Simulation summary

According to PBEsol, CdHgSi₂P₄ in I-4, no. 82 (on the lattice of MgHgSi2P4) has a hole mass (harmonic mean over directions) of 0.243 m_e.

At the PBEsol level, silver hydrogen fluoride (AgHF₂) in P6₃/mmc, no. 194 (+0.8% biaxial strain in the (0001) plane) shows a mean electron mass of 0.55 electron masses.

According to LAK, TiCo5 in F-43m (on the lattice of HfCo5) (remark: doubtful) has a net moment of 1.38 μB per atom.

According to PBEsol, LiAcFeH6 in P3m1 (remark: without LO-TO splitting) has a top optical phonon of 1810 cm⁻¹.

According to PET-MAD-S 1.6 (machine-learned potential), Cd₂Pb₂Sb₃P in C2, no. 5 has an energy of formation of 0.02 eV per atom.

At the rVV10 level, C20H28F2O4 in P21/c (remark: doubtful) shows a lattice constant a of 6.461 Å and a lattice constant b of 13.43 Å.

According to LDA, silicon carbide (SiC) in P3m1, no. 156 has a calculated band gap of 1.76 eV. Experimentally, SiC (6H, P63mc) has a band gap of 3.0 eV (300 K, indirect).

At the HSE06 level, Ti₃FeTe₆ in R-3, no. 148 shows a calculated band gap of 0.00 eV.

According to r²SCAN, ScAuAl in P-62m has a density of states within about 0.2 eV of the Fermi level of 0.306 states/eV per atom.

At the PBEsol level, Nb₂Mn₃Au in P6₃/mmc, no. 194 shows a bulk modulus of 248 GPa.

At the PBEsol level, Ti4MoRu3 in P4/mmm shows a density of states within about 0.2 eV of the Fermi level of 0.618 states/eV per atom.

According to AM05, TiTaMo₄ in Cmmm, no. 65 has a calculated band gap of 0.00 eV.